First-principles data

α-In2Se3-like monolayer Ga2Se3, in a form with sixfold metals and the middle anion moved along a lattice vector, on the polar form's lattice | r²SCAN+rVV10 (remark: not checked against measurements) | energy measured from that of the polar configuration 35.32 meV per 5-atom cell
an α-In2Se3-type monolayer of In2Se3, at +4% biaxial strain, in a form with sixfold metals and the middle anion moved along a lattice vector, on the polar form's lattice | LDA (remark: not checked against measurements) | energy measured from that of the polar configuration 81.93 meV per 5-atom cell
α-In2Se3-like monolayer In2S3, at +1% biaxial strain, in a form with sixfold metals and the middle anion moved towards a lower metal, on the polar form's lattice | PBEsol (remark: not checked against measurements) | energy measured from that of the polar configuration 0.86 meV per 5-atom cell
α-In2Se3-like monolayer Ga2S3, at -2% biaxial strain, in a form with sixfold metals and the middle anion centred (AbCaB), on the polar form's lattice | HSE06 on r²SCAN+rVV10 geometries (remark: not checked against measurements) | energy measured from that of the polar configuration 389.40 meV per 5-atom cell